DFT results

Compound & System & Theory & Remark & Result \\
\hline
compacted SiO$_2$ glass & one HF molecule, at one cell's bottleneck, in a ring of 10 Si and 10 O atoms, centred 1.9 Å from the nearest atom of the undisturbed glass, closest contact H to O 1.55 Å & transition-state theory on r2SCAN+rVV10 & not checked against measurements; the glass is a bond-switching model; may hold only below about 10^4 Pa; a lower path may be missing; uncertain by an order of magnitude or more; a real film may be far more permeable & log10 P at 25 °C for that cell (dilute-gas permeability P in mol/(m·s·Pa)) -25.3 \\
organosilicate glass (SiCOH) with two methyl groups to three Si (modelled as Si27C18O45H54) & one CH4 molecule, at one cell's bottleneck, centred 2.17 Å from the nearest atom of the undisturbed glass, closest contact H to H 2.23 Å & transition-state theory on r2SCAN+rVV10 & not checked against measurements; the glass is a bond-switching model; uncertain by an order of magnitude or more; a real film may be far more permeable & log10 P at 25 °C for that cell (dilute-gas permeability P in mol/(m·s·Pa)) -17.3; log10 P at 200 °C for that cell (dilute-gas permeability P in mol/(m·s·Pa)) -16.1; log10 P at 400 °C for that cell (dilute-gas permeability P in mol/(m·s·Pa)) -15.4 \\